Calculated properties

compound & symmetry & system & method & remark & average strain perpendicular to the loading direction [%] \\
\hline
C$_{24}$H$_{16}$F$_4$I$_2$N$_2$ & P$\bar{1}$, #2 & -1.2% uniaxial strain along [010] & rVV10 & doubtful: the cells may differ in a second way, such as a distortion that only some of them made, so their differences needn't come from the stated change & 0.826 \\